Formula	Space group	System	Theory	Remark	Surface energy [J/m2]
(100)-oriented tetragonal Nb2FeB2 surface	#127	-	r²SCAN	-	3.32
(010)-oriented monoclinic Cu2ZnSnTe3Se surface	#8	-	r2SCAN+rVV10	-	0.51
ScPd4Au4	I4/mmm	(411) surface	r²SCAN	-	1.35
(0001)-oriented hexagonal Ti3AlC2 surface	#194	-	LDA	-	2.13
MoSb2Se	P21/c	(001) surface	r2SCAN+rVV10	-	0.57
CdTi4N3	P63/mmc	(10-12) surface	LDA	-	2.09
(115)-oriented orthorhombic Ti2GaGe3 surface	#38	-	r²SCAN	-	1.38
(101)-oriented tetragonal Tb2PtAl4Si2 surface	#139	-	r²SCAN	-	1.28
(01-15)-oriented rhombohedral CdInAsS surface	#160	-	r²SCAN	may be polar	0.72
Al2CS	I-42d	(110) surface	r²SCAN	-	1.63
(30-2)-oriented monoclinic C6ON4 surface	#14	-	r2SCAN+rVV10	-	0.16
(012)-oriented orthorhombic Ir2Si surface	#62	-	r²SCAN	-	2.25
(131)-oriented orthorhombic YAu4Si2 surface	#65	-	r²SCAN	-	0.99
(210)-oriented MnP-type MoAs surface	#62	-	r²SCAN	-	1.40
SrAg2GeSe4	I-4	(213) surface	r²SCAN	perhaps lowered by a distortion	0.30
(105)-oriented tetragonal Sc5Cu4Ag surface	#123	-	r2SCAN+rVV10	-	1.56